Computed values

HSE06@PBE predicts that AlGaTe<sub>3</sub> in No. 8 has a computed E<sub>gap</sub> of 0.65 eV.

r2SCAN meta-GGA predicts that As<sub>2</sub>Mg<sub>4</sub>O<sub>9</sub> in No. 147 (pressurized to 2 GPa) has a computed E<sub>gap</sub> of 2.00 eV.

LAK gives a two-dimensional crystal of ordered GeS<sub>0.5</sub>Se<sub>0.5</sub> (+4% uniaxial strain along the shortest lattice vector, other dimensions fixed) a computed E<sub>gap</sub> of 1.47 eV.

HSE06 hybrid DFT gives antifluorite Mg2Ge in Fm-3m a computed E<sub>gap</sub> of 0.53 eV. In experiments on it, the band gap is 0.57 eV (0 K, indirect).

PBE+D3(BJ) gives AuGaS<sub>2</sub> in No. 156 a computed E<sub>gap</sub> of 0.00 eV.

GW (G0W0@PBE) gives tetragonal BaTiO3 in P4mm a computed E<sub>gap</sub> of 3.35 eV. In experiments on it, the band gap is 3.2 eV (tetragonal).

RPBE predicts that N<sub>2</sub>Zr<sub>3</sub> in No. 167 has a computed E<sub>gap</sub> of 0.00 eV.

DFT (PBE) gives MnNbS<sub>4</sub> in No. 38 (+1.6% (100) biaxial strain) a computed E<sub>gap</sub> of 0.00 eV.